{"formula": "reaction Mo(CH2CHCH2)Cp(CO)2* → Mo(CH2CHCH2)(CO)2* + (Cp)* on Mo(110) precovered with 9.1 NH per nm²", "case": "simulation cell of 1.75 nm² in the surface plane", "xc": "RPBE//rev-vdW-DF2", "remark": "the layer has a lower arrangement that the search missed; the layer rearranges into a higher form than its reference, and a lower one may exist; a lower path may have been missed; DFT didn't follow the whole path; the reactant is unbound in this method, so this means little", "ETS − EIS, with the adsorbed reactant as initial state [eV]": 2.58}